A V_{Al}[0] center (site 5 of 5) in Pt2Cu4Al9 (space group R3, rhombohedral) (supercell size: 30 atoms) was studied in DFT-PBEsol, where its density of states within about 0.4 eV of the Fermi energy equals 0.204 states/eV per atom.
Within MACE-MPA-0+D3(BJ) (machine-learned potential), Cu2HfSe3 (space group P2_1/m, monoclinic) is found to have an E_form of -0.68 eV atom⁻¹.
a Fe2Co3(0001) slab (space group R-3m, rhombohedral) (8.1-Å-thick slab) was studied in DFT-HSE06, where its calculated energy gap equals 0.00 eV.
Sc3In2AlN6 (space group Amm2) was studied in r2SCAN+rVV10, where its E_form equals -1.28 eV atom⁻¹.
Within optB88-vdW, Li5ReN4 (space group Pmmn) is found to have a calculated widest band gap in the vicinity of the Fermi level of 2.963 eV and a calculated HOMO-LUMO gap of 2.963 eV.
Within rev-vdW-DF2, a neutral C vacancy (site 2 of 3) in Ti3V2C5 (space group C2/m) (30-atom cell) is found to have a density of states within about 0.4 eV of the Fermi energy of 0.324 states/eV per atom.
Within DFT-r2SCAN, the (001) surface of Au3CuIn (space group P21/c) (16.6 Å film) (remark: doubtful) is found to have a density of states within about 0.2 eV of the Fermi energy of 0.274 states/eV per atom.
Within DFT-PBEsol, Hf3NbCN2 (space group I4mm, tetragonal) is found to have an E_form of -1.26 eV atom⁻¹.
A Mg_{Ru}[0] center in Mg3Ru3Ga2B (space group P-62m, hexagonal) (pure-element reservoirs, 27-atom supercell) was studied in DFT-PBEsol, where its formation energy E_f equals 0.52 eV.
K2CeCuAgS4 (space group Cm, monoclinic) was studied in DFT-r2SCAN, where its volumetric mass density equals 4.030 g cm⁻³, its avg. NN distance r_NN equals 2.631 Å, its a equals 14.90 Å, its length of lattice vector b equals 4.020 Å, its c equals 7.621 Å and its lattice angle β of the conventional cell equals 110.7 degrees.
Within DFT-PBEsol, La2Pd6P (space group R-3m, rhombohedral) is found to have an E_form of -0.86 eV atom⁻¹.
a FeCo3(11-20) slab (space group R-3m, rhombohedral) (4.9-Å-thick slab) was studied in DFT-PBEsol, where its work function equals 4.40 eV.
Within DFT-PBEsol, a Ba5SnS6(010) slab (space group C2/m, monoclinic) (19.9-Å-thick slab) is found to have an E_surf of 0.62 J/m2.
Within r2SCAN+D3(BJ)-ATM, a Pd_{Zn} center in LiNbO3-type zinc tin trioxide (space group R3c, rhombohedral) (1 out of 8) is found to have a substitution energy of 3.45 eV.
La substituting for Y in CaYIn6 (space group P4/mmm) (1 in 4) was studied in PET-MAD-S 1.6 (machine-learned potential), where its substitution energy equals -0.23 eV.
Within DFT-r2SCAN, In5SnSb2AsTe (space group P1, triclinic) is found to have a mean interatomic distance between arsenic and its 4 nearest neighbouring atoms of 2.671 Å.
a CoNiCu3(11-20) slab (space group R3m, rhombohedral) (6.2-Å-thick slab) was studied in HISS, where its work function equals 4.24 eV.
The (100) surface of YZnSbO (space group P4/nmm) (4.0 Å film) was studied in DFT-r2SCAN, where its ionization potential (IP) equals 3.64 eV.
Within optPBE-vdW, an InGa3Al2N6(100) slab (space group C2, monoclinic) (9.6-Å-thick slab) (remark: doubtful: it includes the strain energy of another functional's geometry) is found to have an E_surf of 2.13 J/m2.
Within DFT-HSE06, a V_{Rh}[0] center in LaScRhSi2 (space group I-4m2, tetragonal) (supercell size: 25 atoms) is found to have a density of states within about 0.4 eV of the Fermi energy of 0.320 states/eV per atom.
Within HISS, an YHOS(010) slab (space group P2_1/m, monoclinic) (9.7-Å-thick slab) is found to have a calculated lowest direct band-gap energy E_dir of 4.513 eV.
A Br_{O} center (site 2 of 4) in InCuGa2O4 (space group P-1, triclinic) (1 out of 16) was studied in DFT-PBEsol, where its substitution energy equals 2.21 eV.
Within r2SCAN+rVV10, Ga3Al2P4Sb (space group Imm2) is found to have a calculated lowest direct band-gap energy E_dir of 1.085 eV.
Within DFT-PBEsol, Ti5O2 (space group C2/c, monoclinic) is found to have a lowest optical phonon frequency at Γ (imaginary shown as negative) of 142.1 1/cm.
Within r2SCAN+rVV10, a Co_{B}[0] center (site 1 of 2) in MgScCo4B4 (space group P4/mmm, tetragonal) (pure-element reservoirs, 40-atom supercell) is found to have a formation energy E_f of 2.26 eV.
Within BEEF-vdW, Te substituting for Bi (site 1 of 2) in NaScBi2O6 (space group R3) (1 in 8) is found to have a substitution energy of -0.54 eV.
Within PET-MAD-S 1.6+D3(BJ) (machine-learned potential), ordered MoS1.25Se0.5Te0.25 (space group Pm, monoclinic) (remark: without LO-TO splitting) is found to have a highest optical phonon frequency at Γ of 420 1/cm.
Within r2SCAN+D3(BJ)-ATM, rock-salt ScS (space group Fm-3m) is found to have a density of states within about 0.4 eV of the Fermi energy of 0.535 states/eV per atom.
A neutral Fe-on-Mn antisite in MnFeAl2 (space group I-4m2) (36-atom cell) was studied in r2SCAN+rVV10, where its density of states within about 0.4 eV of the Fermi energy equals 0.475 states/eV per atom, its electron spin polarization in an energy window around E_F equals -54.92 %, its net magnetic moment of the simulation cell (spin only) equals 47.23 Bohr magnetons and its maximum spin magnetic moment on a single atom equals 3.206 Bohr magnetons.
A Sn_{Tl} center in Fr2AgTlI6 (space group Fm-3m, cubic) (1 out of 4) was studied in DFT-PBEsol (remark: doubtful), where its density of states within about 0.4 eV of the Fermi energy equals 0.296 states/eV per atom.
a ScRh3(111) slab (space group Pm-3m, cubic) (9.0-Å-thick slab) was studied in optB88-vdW, where its work function equals 4.66 eV.
ordered Ta0.6Nb0.4C (space group Immm, orthorhombic) was studied in DFT-HSE06, where its density of states within about 0.4 eV of the Fermi energy equals 0.288 states/eV per atom.